DFT results

rhombohedral K3B6O10Br (space group R3m, #160), on the r2SCAN structure
functional: r2SCANh
theoretical min. direct gap: 6.63 eV

MgAl2O4 spinel (space group Fd-3m)
functional: DFT-PBEsol
theoretical E_gap: 5.21 eV